DFT results

Within r2SCAN on HSE06 geometries, Al on Ti's site next to F on O's site in rutile TiO2 (P42/mnm) (charge -1, spin 1/2, about C1 symmetry, nucleus: Ti with 6 O at 1.98 to 2.04 Å, with the most spin) (remark: not checked against measurements) is found to have a ⁴⁷Ti quadrupolar coupling constant of 15.9 MHz.